Relaxed structures from a DFT study of As on Ga's site at the P core of the 30° Shockley partial in GaP (F-43m)

They can include metastable forms and reference structures, such as a clean host or a free molecule. Learned potentials proposed many of the starting structures, and made any amorphous part.

The defect in the dipole's cell (AsGa287P288), relaxed in r2SCAN:
576
Lattice="20.6184 -18.908 0.9328 19.5518 18.908 -0.8187 0 0 15.4207" pbc="T T T"
P 12.014 9.03 -0.354
Ga 27.62 9.832 -0.264
P 16.532 5.891 -0.186
Ga 25.443 6.673 -0.193
P 18.739 9.03 -0.157
P 25.411 9.029 -0.192
Ga 14.258 9.817 -0.23
P 14.284 12.184 -0.2
Ga 23.292 3.53 -0.096
P 23.226 5.888 -0.145
Ga 18.766 6.672 -0.15
Ga 20.967 9.813 -0.147
P 20.966 12.173 -0.108
Ga 16.526 12.967 -0.123
Ga 23.186 12.959 -0.128
P 16.588 15.329 -0.036
P 23.203 15.318 -0.044
Ga 18.829 16.132 -0.005
Ga 12.442 -2.807 0.228
Ga 25.831 -2.749 0.221
P 30.427 -3.453 0.384
Ga 10.306 -6.051 0.474
Ga 30.409 -5.84 0.474
P 10.314 -3.737 0.512
P 8.063 -6.737 0.591
Ga 5.852 -2.781 0.728
Ga 32.694 -2.703 0.827
P 5.862 -0.409 0.915
Ga 3.725 0.423 0.974
P 39.636 -0.407 1.073
Ga 37.434 0.396 1.125
P 32.869 -0.356 1.232
P 4.047 2.772 1.168
Ga 6.321 3.536 1.231
P 6.383 5.898 1.318
Ga 33.165 3.606 1.445
P 33.2 5.956 1.481
Ga 8.645 6.635 1.476
Ga 10.894 9.851 1.548
P 10.964 2.685 1.614
P 30.954 2.889 1.61
P 13.156 5.88 1.644
Ga 28.761 6.731 1.616
P 28.744 9.077 1.641
Ga 13.199 3.518 1.716
P 26.562 5.901 1.726
Ga 15.397 6.67 1.728
P 15.383 9.033 1.711
Ga 24.297 9.804 1.745
P 17.72 2.744 1.823
P 24.41 2.745 1.834
Ga 19.948 3.525 1.838
Ga 26.619 3.539 1.775
P 19.883 5.883 1.786
Ga 22.108 6.666 1.782
P 22.076 9.024 1.777
Ga 17.62 9.816 1.768
P 17.633 12.178 1.807
P 24.285 12.159 1.782
Ga 19.863 12.966 1.83
P 9.106 -0.647 1.871
P 28.892 -0.393 1.878
Ga 17.82 0.387 1.942
Ga 24.54 0.386 1.928
P 19.908 15.328 1.917
Ga 22.131 16.13 1.908
P 15.586 -0.401 1.951
P 22.328 -0.406 1.958
Ga 11.211 0.359 1.957
P 18.007 -16.142 2.126
Ga 20.23 -15.344 2.095
P 20.235 -3.545 2.09
Ga 15.762 -2.756 2.103
Ga 22.46 -2.762 2.096
P 20.295 -12.983 2.167
Ga 15.863 -12.179 2.224
Ga 22.527 -12.198 2.176
P 15.867 -9.822 2.244
P 22.551 -9.836 2.198
Ga 24.787 -9.055 2.24
Ga 18.089 -9.043 2.2
P 18.068 -6.684 2.177
P 24.78 -6.693 2.211
Ga 13.601 -5.906 2.248
Ga 20.292 -5.903 2.161
P 13.549 -3.536 2.185
P 26.977 -3.541 2.189
Ga 29.207 -2.712 2.234
Ga 30.942 0.629 2.241
Ga 27.017 -5.902 2.28
P 29.283 -9.885 2.377
Ga 11.42 -9.074 2.381
P 11.402 -6.726 2.414
P 31.533 -6.675 2.436
Ga 9.173 -2.934 2.414
Ga 6.945 -5.973 2.536
Ga 33.784 -5.915 2.65
P 6.951 -3.628 2.601
P 33.837 -3.552 2.736
Ga 36.101 -2.778 2.832
Ga 7.142 0.383 2.76
P 2.7 -0.409 2.902
Ga 0.511 0.404 2.94
P 36.336 -0.419 3.036
Ga 34.144 0.363 3.13
P 7.472 2.711 3.159
P 34.246 2.756 3.331
P 9.77 5.827 3.448
Ga 32.098 6.724 3.431
Ga 9.757 3.438 3.47
Ga 29.889 3.697 3.55
P 29.86 6.021 3.544
Ga 12.009 6.657 3.548
P 12.014 9.037 3.503
Ga 14.256 9.824 3.627
Ga 27.632 9.83 3.589
P 14.347 2.737 3.679
P 27.731 2.756 3.695
Ga 16.586 3.528 3.731
P 16.527 5.886 3.671
P 23.231 5.888 3.707
Ga 18.762 6.669 3.707
Ga 25.448 6.679 3.659
P 18.739 9.029 3.697
P 25.416 9.036 3.661
Ga 20.968 9.815 3.709
P 14.276 12.191 3.658
P 20.974 12.177 3.747
Ga 16.518 12.969 3.737
Ga 23.198 12.964 3.726
Ga 27.807 0.373 3.821
P 21.076 2.742 3.773
Ga 23.292 3.528 3.755
P 16.57 15.33 3.83
P 23.241 15.329 3.805
P 18.984 -0.402 3.864
P 25.613 -0.408 3.892
Ga 14.471 0.385 3.887
Ga 21.199 0.385 3.864
Ga 18.807 16.13 3.857
P 21.324 -16.137 4.02
Ga 23.562 -15.339 4.034
P 23.591 -3.552 4.046
P 16.894 -3.545 4.028
Ga 19.109 -2.758 4.002
P 12.237 -0.424 3.982
Ga 16.901 -15.346 4.07
P 16.96 -12.981 4.136
P 23.639 -12.979 4.109
Ga 19.183 -12.195 4.102
P 19.199 -9.832 4.124
Ga 21.428 -9.05 4.122
P 21.413 -6.69 4.098
Ga 16.951 -5.903 4.102
Ga 23.645 -5.911 4.123
Ga 12.436 -2.775 4.126
Ga 25.821 -2.759 4.083
Ga 25.883 -12.202 4.169
P 25.916 -9.835 4.182
Ga 14.757 -9.044 4.181
P 14.733 -6.686 4.162
P 28.174 -6.676 4.232
P 30.441 -3.449 4.234
P 12.547 -9.842 4.277
Ga 28.163 -9.057 4.279
Ga 10.267 -5.926 4.347
Ga 30.414 -5.838 4.326
P 8.06 -6.726 4.446
P 10.235 -3.548 4.392
Ga 5.917 -2.8 4.573
Ga 32.73 -2.734 4.669
P 6.118 -0.43 4.721
Ga 31.01 0.626 4.723
Ga 3.895 0.398 4.798
P 39.566 -0.409 4.955
Ga 37.369 0.399 5.014
P 4.074 2.762 5.016
P 33.059 -0.413 5.077
Ga 6.332 3.537 5.077
P 6.389 5.901 5.168
Ga 33.185 3.612 5.282
P 33.207 5.961 5.341
Ga 8.64 6.66 5.337
P 30.989 2.872 5.428
Ga 10.894 9.859 5.404
P 10.939 2.669 5.483
P 13.15 5.873 5.503
Ga 28.756 6.737 5.496
P 28.744 9.08 5.506
Ga 13.192 3.505 5.575
Ga 26.611 3.543 5.61
P 19.89 5.888 5.639
P 26.558 5.905 5.581
Ga 15.394 6.667 5.583
Ga 22.114 6.669 5.634
P 15.383 9.031 5.564
P 22.08 9.027 5.631
Ga 17.621 9.815 5.622
Ga 24.301 9.807 5.6
P 24.289 12.162 5.641
P 29.066 -0.343 5.725
P 17.735 2.747 5.671
P 24.404 2.745 5.688
Ga 19.958 3.531 5.69
P 17.637 12.176 5.658
Ga 19.868 12.967 5.682
Ga 22.143 16.133 5.749
P 15.682 -0.407 5.779
P 22.307 -0.408 5.813
Ga 17.885 0.392 5.778
Ga 24.51 0.386 5.8
P 19.918 15.329 5.762
P 20.231 -3.546 5.944
P 17.992 -16.139 5.986
Ga 20.217 -15.34 5.956
P 20.29 -12.979 6.024
Ga 22.521 -12.189 6.035
P 18.066 -6.684 6.033
Ga 20.29 -5.904 6.017
P 13.582 -3.569 6.027
P 26.998 -3.524 6.041
Ga 15.784 -2.764 5.95
Ga 22.455 -2.764 5.951
Ga 11.171 0.357 5.992
Ga 15.867 -12.174 6.078
P 15.867 -9.817 6.103
P 22.551 -9.828 6.055
Ga 18.089 -9.042 6.056
Ga 24.789 -9.048 6.098
P 24.787 -6.684 6.067
Ga 13.62 -5.927 6.099
Ga 27.028 -5.891 6.134
Ga 29.235 -2.68 6.082
P 29.281 -9.868 6.236
Ga 11.423 -9.084 6.21
P 11.415 -6.739 6.218
P 31.53 -6.668 6.294
Ga 6.952 -5.974 6.399
Ga 9.156 -2.893 6.419
Ga 33.78 -5.91 6.515
P 6.948 -3.628 6.486
P 33.824 -3.546 6.615
Ga 36.084 -2.766 6.7
P 2.742 -0.403 6.695
Ga 0.544 0.405 6.75
Ga 7.071 0.405 6.733
P 36.262 -0.402 6.937
P 7.457 2.737 7.022
P 9.157 -0.592 7.073
Ga 34.053 0.422 7.054
P 34.233 2.788 7.198
Ga 9.755 3.465 7.327
P 9.768 5.846 7.303
Ga 32.09 6.732 7.289
Ga 29.895 3.595 7.385
P 29.875 5.955 7.392
Ga 12.011 6.668 7.402
P 12.016 9.044 7.357
Ga 27.625 9.834 7.446
P 14.384 2.744 7.527
P 27.712 2.774 7.541
P 16.541 5.898 7.523
Ga 25.447 6.675 7.516
P 25.416 9.033 7.518
Ga 14.261 9.824 7.481
P 14.285 12.189 7.51
Ga 27.881 0.42 7.615
P 21.083 2.745 7.629
Ga 16.611 3.543 7.58
Ga 23.297 3.533 7.611
P 23.23 5.891 7.563
Ga 18.773 6.677 7.56
P 18.744 9.035 7.553
Ga 20.972 9.817 7.564
P 20.971 12.176 7.603
Ga 16.527 12.971 7.588
Ga 23.192 12.96 7.582
P 19.002 -0.4 7.725
P 25.667 -0.395 7.718
Ga 14.644 0.4 7.708
Ga 21.207 0.387 7.727
P 16.588 15.331 7.675
P 23.212 15.32 7.661
Ga 18.829 16.133 7.707
P 12.489 -0.447 7.781
P 21.333 -16.137 7.867
Ga 16.899 -15.341 7.934
Ga 23.571 -15.341 7.879
P 16.896 -3.546 7.889
P 23.598 -3.543 7.898
Ga 19.112 -2.757 7.861
Ga 25.83 -2.749 7.929
P 16.96 -12.977 7.994
P 23.641 -12.981 7.958
Ga 19.182 -12.192 7.96
Ga 25.886 -12.208 8.022
P 19.202 -9.83 7.981
P 25.916 -9.839 8.038
Ga 14.749 -9.045 8.042
Ga 21.43 -9.046 7.979
P 14.728 -6.686 8.03
P 21.417 -6.685 7.953
Ga 16.948 -5.905 7.961
Ga 23.649 -5.904 7.977
Ga 12.498 -2.81 7.97
P 12.528 -9.819 8.141
Ga 28.16 -9.055 8.14
P 28.17 -6.675 8.092
P 30.426 -3.451 8.095
Ga 10.32 -6.052 8.184
Ga 30.409 -5.838 8.185
P 10.351 -3.736 8.208
P 8.074 -6.733 8.301
Ga 5.865 -2.792 8.43
Ga 32.692 -2.702 8.538
P 5.911 -0.416 8.587
Ga 3.759 0.422 8.672
P 39.634 -0.407 8.793
Ga 37.432 0.397 8.841
P 32.866 -0.356 8.943
P 4.057 2.773 8.878
Ga 6.327 3.54 8.939
P 6.385 5.902 9.032
Ga 33.164 3.606 9.157
P 33.201 5.956 9.196
Ga 8.641 6.652 9.201
P 9.24 -0.584 9.343
P 11.005 2.705 9.303
P 30.953 2.889 9.322
Ga 28.763 6.738 9.328
Ga 10.895 9.856 9.261
Ga 13.235 3.541 9.416
P 13.171 5.899 9.351
P 26.565 5.907 9.437
Ga 15.411 6.684 9.436
P 15.39 9.044 9.421
P 28.747 9.086 9.355
P 24.412 2.749 9.544
P 17.748 2.754 9.526
Ga 19.968 3.539 9.545
Ga 26.621 3.543 9.486
P 19.896 5.896 9.495
Ga 22.119 6.677 9.492
P 22.087 9.036 9.487
Ga 17.627 9.824 9.478
Ga 24.308 9.819 9.455
P 17.638 12.185 9.517
P 24.302 12.176 9.491
Ga 19.869 12.971 9.541
P 15.738 -0.402 9.648
P 28.888 -0.392 9.59
Ga 11.353 0.387 9.632
Ga 17.925 0.399 9.648
Ga 24.543 0.389 9.638
P 19.917 15.332 9.625
Ga 22.144 16.131 9.616
P 22.331 -0.402 9.667
P 18.006 -16.14 9.838
Ga 20.228 -15.343 9.809
P 20.239 -3.542 9.801
Ga 15.796 -2.759 9.817
Ga 22.463 -2.759 9.806
P 20.294 -12.981 9.878
Ga 15.863 -12.179 9.936
Ga 22.525 -12.196 9.889
P 22.549 -9.834 9.91
Ga 18.09 -9.042 9.911
P 18.07 -6.684 9.889
P 24.779 -6.69 9.922
Ga 20.294 -5.901 9.872
P 13.585 -3.55 9.915
P 26.974 -3.539 9.9
Ga 29.206 -2.711 9.945
P 15.869 -9.822 9.957
Ga 24.785 -9.053 9.953
Ga 13.616 -5.911 9.969
Ga 27.016 -5.9 9.992
Ga 30.939 0.629 9.953
P 29.282 -9.873 10.096
Ga 11.419 -9.055 10.099
P 11.405 -6.699 10.139
P 31.534 -6.671 10.148
Ga 9.204 -2.865 10.063
Ga 6.965 -5.949 10.243
P 6.986 -3.597 10.303
Ga 33.785 -5.913 10.361
P 33.837 -3.55 10.447
Ga 7.227 0.384 10.388
Ga 36.102 -2.778 10.543
P 2.735 -0.408 10.605
Ga 0.535 0.403 10.647
P 36.333 -0.419 10.749
Ga 34.141 0.363 10.842
P 7.499 2.707 10.857
P 34.247 2.755 11.042
Ga 32.097 6.729 11.142
Ga 9.782 3.426 11.153
P 9.784 5.819 11.163
P 12.017 9.038 11.214
Ga 29.888 3.7 11.261
P 29.86 6.024 11.255
Ga 12.019 6.659 11.256
Ga 14.259 9.826 11.338
Ga 27.642 9.856 11.3
P 14.399 2.764 11.374
P 27.73 2.759 11.407
Ga 16.626 3.553 11.435
P 16.546 5.906 11.378
P 23.238 5.897 11.418
Ga 18.777 6.684 11.416
Ga 25.455 6.691 11.37
P 18.749 9.041 11.407
P 25.427 9.052 11.373
Ga 20.977 9.825 11.419
P 14.278 12.193 11.369
Ga 16.521 12.97 11.447
Ga 23.208 12.974 11.436
Ga 14.649 0.425 11.535
Ga 27.804 0.374 11.533
P 21.085 2.749 11.485
Ga 23.299 3.536 11.466
P 20.984 12.185 11.456
P 16.574 15.331 11.539
P 23.257 15.338 11.512
P 12.467 -0.358 11.583
P 19.017 -0.397 11.597
P 25.609 -0.406 11.606
Ga 21.223 0.391 11.587
Ga 18.812 16.13 11.565
P 21.33 -16.137 11.729
Ga 23.569 -15.342 11.744
P 16.909 -3.546 11.747
Ga 19.123 -2.755 11.719
Ga 16.901 -15.346 11.782
P 16.961 -12.981 11.848
P 23.64 -12.981 11.819
Ga 19.182 -12.194 11.814
P 19.2 -9.831 11.837
Ga 21.427 -9.048 11.834
P 21.413 -6.688 11.81
Ga 16.957 -5.904 11.817
Ga 23.645 -5.908 11.835
P 23.59 -3.549 11.759
Ga 25.82 -2.757 11.794
Ga 12.46 -2.725 11.822
Ga 25.883 -12.202 11.882
P 25.916 -9.835 11.894
Ga 14.76 -9.044 11.896
P 14.741 -6.689 11.882
P 28.173 -6.673 11.946
P 30.441 -3.448 11.945
P 12.547 -9.834 11.989
Ga 28.162 -9.052 11.997
Ga 30.414 -5.837 12.038
Ga 10.268 -5.837 12.058
P 10.224 -3.422 12.108
P 8.075 -6.692 12.159
Ga 5.936 -2.784 12.278
Ga 32.73 -2.734 12.38
P 6.206 -0.423 12.404
Ga 31.008 0.626 12.434
Ga 3.953 0.392 12.494
P 39.576 -0.409 12.658
Ga 37.376 0.399 12.721
P 4.089 2.758 12.722
P 33.056 -0.413 12.788
Ga 6.345 3.526 12.785
P 6.396 5.893 12.873
Ga 33.185 3.612 12.991
P 33.208 5.96 13.049
P 30.989 2.872 13.138
Ga 8.647 6.647 13.051
Ga 10.895 9.855 13.116
P 11.001 2.621 13.184
P 13.154 5.863 13.209
Ga 28.757 6.744 13.206
P 28.744 9.089 13.216
Ga 13.243 3.493 13.282
Ga 26.611 3.546 13.322
P 26.559 5.909 13.292
Ga 15.398 6.665 13.291
Ga 22.117 6.673 13.345
P 15.383 9.03 13.274
P 22.083 9.031 13.342
Ga 17.622 9.815 13.332
Ga 24.304 9.814 13.311
P 29.065 -0.343 13.436
As 10.998 0.216 13.431
P 24.404 2.748 13.401
P 17.74 2.752 13.386
Ga 19.963 3.534 13.403
P 19.893 5.892 13.351
P 17.638 12.177 13.368
P 24.292 12.17 13.353
Ga 19.869 12.969 13.391
P 15.694 -0.4 13.498
P 22.307 -0.405 13.542
Ga 17.896 0.397 13.505
Ga 24.509 0.388 13.52
P 19.923 15.33 13.471
Ga 22.15 16.136 13.457
P 17.995 -16.14 13.696
Ga 20.221 -15.342 13.665
P 20.291 -12.98 13.734
Ga 22.522 -12.19 13.744
P 18.068 -6.683 13.75
Ga 20.291 -5.903 13.731
P 13.578 -3.552 13.731
P 20.234 -3.544 13.663
Ga 15.787 -2.759 13.66
Ga 22.457 -2.761 13.667
Ga 15.868 -12.175 13.79
P 15.87 -9.819 13.816
P 22.551 -9.829 13.765
Ga 18.09 -9.041 13.769
Ga 24.788 -9.048 13.809
P 24.787 -6.684 13.777
Ga 13.617 -5.914 13.808
Ga 27.027 -5.889 13.846
P 26.997 -3.522 13.753
Ga 29.235 -2.68 13.793
P 29.284 -9.878 13.947
Ga 11.418 -9.061 13.914
P 11.405 -6.708 13.92
P 31.531 -6.672 14.004
Ga 6.952 -5.955 14.111
Ga 33.781 -5.911 14.226
P 6.941 -3.609 14.202
Ga 9.124 -2.792 14.189
P 33.825 -3.547 14.325
Ga 36.085 -2.767 14.409
P 2.762 -0.401 14.389
Ga 0.558 0.402 14.449
Ga 7.065 0.375 14.497
P 36.265 -0.403 14.642
P 7.444 2.717 14.733
Ga 34.056 0.421 14.762
P 34.235 2.787 14.906
Ga 9.75 3.388 15.041
P 9.774 5.795 14.999
Ga 32.089 6.733 14.993
P 9.101 -0.56 15.084
Ga 29.895 3.596 15.095
P 29.875 5.955 15.1
Ga 12.006 6.648 15.11
P 14.371 2.739 15.248
Ga 27.883 0.42 15.327
P 21.075 2.742 15.345
P 27.712 2.774 15.251
Ga 16.603 3.535 15.294
P 12.312 -0.409 15.392
P 25.67 -0.395 15.432
Ga 14.534 0.388 15.371
P 18.972 -0.4 15.463
Ga 21.187 0.385 15.453
P 21.337 -16.139 15.574
Ga 16.901 -15.343 15.643
Ga 23.576 -15.344 15.586
P 16.886 -3.54 15.605
P 23.6 -3.545 15.611
Ga 19.104 -2.758 15.576
P 16.961 -12.979 15.704
P 23.643 -12.983 15.664
Ga 19.183 -12.193 15.67
Ga 25.889 -12.213 15.728
P 19.203 -9.831 15.692
P 25.918 -9.843 15.745
Ga 21.43 -9.047 15.689
P 14.723 -6.681 15.737
P 21.418 -6.687 15.664
Ga 16.944 -5.9 15.674
Ga 23.65 -5.905 15.688
P 12.527 -9.817 15.839
Ga 28.162 -9.058 15.848
Ga 14.747 -9.042 15.751
P 28.171 -6.678 15.801
